Computed values

[PBE+D3(BJ)] Hf2 S3 Se3 Zr1 [No. 8]: volume = 23.0 Å³ per atom
[PBEsol] HfZrO4 [Pmmn], (100) surface, 7.2 Å film: mean distance to the nearest neighbour = 2.006 Å, distance between the film's outermost nuclei = 5.688 Å, shortest distance between two atoms = 1.985 Å